Calculated properties

Formula  Symmetry  Case  experiment  Functional  Remark  Result
tetragonal ordered Ta2W2.5Mo0.5 (110) surface  #123  thickness t = 9.0 Å  -  BEEF-vdW  -  electronic density of states near the Fermi level (within about 0.2 eV) 0.730 states/eV per atom
BaIr2  P4332  (001) surface, 10.0 Å film  -  r2SCAN+SOC  -  electronic density of states near the Fermi level (within about 0.2 eV) 0.639 states/eV per atom
Hg3Se2Cl2  I213  Bi substituting for Se, 1 in 8  undoped Hg3Se2Cl2 (I213): band gap = 3.2 eV  HSE06  -  calculated largest gap near EF 0.866 eV; calculated HOMO-LUMO gap 0.654 eV; net spin magnetic moment per cell 1 μB; maximum local spin moment 0.216 μB
SrCaInN  Cmcm  (110) surface, 10.6 Å film  -  r2SCAN  -  nearest-neighbor distance averaged over all atoms 2.521 Å; slab thickness between the outermost nuclei 9.396 Å; closest atom–atom distance 2.253 Å
rhombohedral MgScPd4Sn2 (11-20) surface  #166  thickness t = 6.8 Å  -  PBEsol  -  specific surface energy 1.16 J m⁻²
hexagonal Ti5Ge3  #193  iridium incorporated on the germanium sublattice (Ir_Ge), 1/12 substitution  -  HSEsol  -  electronic density of states near the Fermi level (within about 0.4 eV) 0.467 states/eV per atom
trigonal Ti4CuNiAl6  #164  -  -  HSE06  doubtful  formation energy referenced to the P63/mmc phases of Ti2NiAl3 and Ti2CuAl3 1.718 meV per atom
trigonal SrZnBiH (11-20) surface  #156  thickness t = 11.2 Å  -  HSE06  -  ionization potential (IP) 4.54 eV
CdGaNO  Pca21  In substituting for Ga, 1 in 8  -  HSE06  -  calculated largest gap near EF 1.517 eV; calculated HOMO-LUMO gap 1.517 eV
tetragonal MgCd6ZnSe8  #119  neutral hydrogen interstitial (H_i), 32-atom host supercell  -  HSE06  -  calculated largest gap near EF 1.508 eV; calculated HOMO-LUMO gap 0.000 eV
tetragonal Ti5Co3Al2 (110) surface  #123  thickness t = 4.0 Å  -  PBEsol+SOC  -  calculated Eg 0.00 eV
hexagonal ordered Zr0.5Ti0.5Pd3  #194  -  -  r2SCAN+SOC  -  ΔEf -0.75 eV per atom